First-principles data

1. tetragonal Cd2Mn6CN (P4/mmm, #123): GGA-PBE density 7.412 g/cm³, mean distance to the nearest neighbour 2.174 Å, lattice constant a 4.018 Å, lattice constant c 8.055 Å, mean distance from the Cd site to its 12 nearest neighbours 2.843 Å